When gaseous InH3(NH3)⁻ (doublet, in loosely held pieces, anion of: amminetrihydridoindium) is calculated with ωB97X-D3(BJ), the Hirshfeld charge q(In) is -0.25 e and the In Hirshfeld spin population is 0.83.
When an O atom (neighbours Ga at 1.86 Å (which has 4 O), Zn at 2.01 Å (4 O), In at 2.11 Å (6 O)) in amorphous In-Ga-Zn-O (In:Ga:Zn = 2:2:1) (defect-free, melt-quenched sample 2, broadened by 1 eV, energy scale aligned to the experimental peak of ZnO) is calculated with r²SCAN with a full core hole (remark: such values missed their lab check; a learned potential made the glass), the leading-edge position of the O K-edge XAS at σ_abs = 0.25 Mb is 531.52 eV, the center of gravity of the O K-edge absorption from 528 to 548 eV is 538.09 eV, the energy position of peak 1 of 3 in the O K-edge X-ray absorption near-edge structure is 534.1 eV, the absorption peak position E_peak at the O K edge (peak 2 of 3) is 535.6 eV and the hν at O K-edge XAS peak 3 of 3 is 538.9 eV.
When a Zn atom (bonded to 4 O at 1.95 to 2.14 Å) in amorphous In-Ga-Zn-O (In:Ga:Zn = 2:1:1) (melt-quench model no. 6, without defects) is calculated with LAK on r²SCAN geometries (remark: such values missed their lab check; a learned potential made the glass), the ⁶⁷Zn NMR quadrupolar coupling parameter C_Q is -13.4 MHz.
We ran r²SCAN-D4//ωB97X-D3(BJ) on the gas-phase dissociative ionization e⁻ + Ga(iPr)3 → Ga(iPr)2⁺ + iPr + 2 e⁻ (remark: not checked against measurements) and found that its thermodynamic energy threshold E_thr at 0 K is 8.17 eV.